- Ca$_5$MgGa$_2$ (Fmmm, orthorhombic), neutral missing Mg atom (VMg), 32 atoms per supercell: DFT-PBEsol density of states within about 0.4 eV of the Fermi level 0.883 states/eV per atom